Q: What does r²SCAN+rVV10 give for monoclinic GaRh2Sr2 (space group C2/c)?
A: The bulk modulus is 71 GPa.

Q: What does RPBE give for monoclinic W8Nb2Ta (space group C2/m)?
A: The adsorption energy of O by RPBE is -1.85 eV.